DFT results

When Zr2NS (space group P63/mmc) is calculated with HSE (remark: doubtful: it includes the strain energy of another functional's geometry), the formation energy per atom is -1.76 eV atom⁻¹.

We ran r²SCAN on Cu5Ge (space group R32) and found that its formation energy per atom is 0.01 eV atom⁻¹.

We ran GGA-PBEsol on FrCsAgGaF6 (space group F-43m) and found that its formation energy per atom is -2.41 eV atom⁻¹.

We ran MS2 on KCu2BiCl6 (space group R-3) (remark: doubtful: it includes the strain energy of another functional's geometry) and found that its formation energy per atom is -0.97 eV atom⁻¹.